Computed values

formula  system  method  remark  ΔE_ads (negative means binding) [eV]
AlMe2Cl adsorbed on α-quartz SiO2(0001) with 9.7 F per nm²  coverage 0.70 per nm², intact  ωB97M-V//r2SCAN+rVV10  not checked against measurements; counts from the monomer, though the vapour can be largely dimers; at best metastable, as a reacted form is lower in r2SCAN+rVV10  -0.55